First-principles data

HSE06 run on monoclinic Lu6P3TeSe2 in C2/m finished: density of states within about 0.4 eV of the Fermi energy = 0.270 states/eV per atom
PBEsol run on La2Zn3Al in Cm finished: atomic volume = 21.5 Å3/atom